First-principles data

B3LYP-D4/C-PCM with 12 explicit outer waters run on [MnF₃(H₂O)₃]⁻(aq), sextet state, octahedral geometry finished: mean Mn–F bond distance = 2.091 Å, ⟨r(Mn–OH2)⟩ = 2.316 Å, H-bond count with outer waters (solute as donor) = 6, number of H-bonds accepted from outer-shell waters = 8